First-principles data

HSE06-D3//r2SCAN+rVV10 run on SiH2I2 on the clean rutile TiO2(110) surface, 0.87 intact molecules per nm² (remark: not checked against measurements; depends on the slab's thickness; at best metastable, as a reacted form is lower in r2SCAN+rVV10) finished: adsorption energy (negative if bound) = -1.27 eV
rev-vdW-DF2 run on bare Ir(111), ordered monolayer of the thiol C11H24OS (R-SH → RS* + ½ H2, R = 11-hydroxyundecyl), 4.49 molecules per nm², 2 per cell (remark: this kind of calculation missed its lab check; such changes were mostly too negative) finished: work-function modification Δϕ due to the coating = -2.37 eV
rev-vdW-DF2 run on P_ad on the (10-11) face of Ru, 1.5 P/nm², most stable site finished: perpendicular height of phosphorus measured from the outermost atoms of the clean surface = 1.24 Å, distance between P and the closest Ru atom = 2.35 Å, AIM atomic charge q_P = -0.16 e
HSE06 run on m-hafnium oxide, defect pair of La incorporated on the Hf sublattice and W incorporated on the Hf sublattice, charge +2, spin 1/2, about C1 symmetry, nucleus: La with 7 O at 2.30 to 2.42 Å, part of the defect, 4.38 Å from the atom with the most spin finished: Voronoi atomic spin population ρ = 0.021 electrons, l = 0 projected spin population in the atom's PAW sphere = 0.003 electrons, p-orbital spin population in the atom's PAW sphere = 0.014 electrons, atomic d spin population ρ_d (PAW sphere) = 0.003 electrons, f-orbital spin population in the atom's PAW sphere = 0.003 electrons